First-principles data

formula; space group; method; remark; result
sodium selenate; #121; AFQMC; -; E_coh 3.758 eV atom⁻¹
Mg₅ZnO₆; #123; r²SCAN; -; E_f -2.79 eV atom⁻¹
ZrAuAg₂; #25; HSEsol+SOC; -; "DOS within ~0.2 eV of EF 0.516 states/eV per atom; average Fermi velocity 5.174 10⁵ m/s"
TiRu₂; #65; PET-OMat-S (machine-learned potential); without LO-TO splitting; highest phonon wavenumber at q = 0 (without LO–TO splitting) 240 cm^-1